Computed values

HfY2N3 [No. 139], neutral Hf vacancy defect (Vac_Hf), 30-atom cell | MS-PBEl | electronic DOS in a window of about ±0.4 eV centered on the Fermi energy 0.104 states/eV per atom
Ca2Cu4PtGe3 [P-4m2], neutral Pt-on-Ge antisite (4-fold site), 30-atom cell | hybrid DFT (HSE06) | electronic DOS in a window of about ±0.4 eV centered on the Fermi energy 0.321 states/eV per atom
Ag2CuAl2 [R3m], neutral Ag vacancy (next to 9 Ag and 3 Cu), 35-atom cell | HLE17 | electronic DOS in a window of about ±0.4 eV centered on the Fermi energy 0.310 states/eV per atom
TaNb2N3 [P-3m1], neutral N vacancy (site 2 of 4), 48-atom cell | DFT (PBEsol) | electronic DOS in a window of about ±0.4 eV centered on the Fermi energy 0.258 states/eV per atom
Sn2Ti2SSe7 [No. 8] | rVV10 | electronic DOS in a window of about ±0.4 eV centered on the Fermi energy 0.403 states/eV per atom
Cu5Pt7 [No. 25], substitutional Co on the Pt site (Co_Pt) (site 5 of 5), 14.3% Co | DFT (r2SCAN) | electronic DOS in a window of about ±0.4 eV centered on the Fermi energy 0.618 states/eV per atom | degree of spin polarisation around E_F -18.60 % | net spin magnetization integrated over the cell 2.626 μ_B | maximum site-projected spin moment 2.191 μ_B
B27-titanium monoboride, substitutional Ga on the B site (Ga_B), 6.25% Ga | DFT-LDA | electronic DOS in a window of about ±0.4 eV centered on the Fermi energy 0.557 states/eV per atom
Fe4RuSi7 [I4/mmm], close pair | hybrid DFT (HSE06) | electronic DOS in a window of about ±0.4 eV centered on the Fermi energy 0.126 states/eV per atom